Within PBE+D3(BJ), a 2D sheet of ordered TiCl1.5Br1.5 [Cm, No. 8] (2 monolayers) is found to have a mean distance to the nearest neighbour of 2.447 Å, a height between the outermost atoms of 9.284 Å and a mean spacing of the layers of 6.197 Å. Within DFT (PBE), a (11-20) thin film of CdSnSb2 (thickness: approx. 7 Å, indexing: ordered cell, substitution: P for outermost Sb) is found to have a mean distance to the nearest neighbour of 2.679 Å, a height between the outermost atoms of 4.915 Å and a distance from a replaced site to the nearest atom of the rest of the film of 2.482 Å.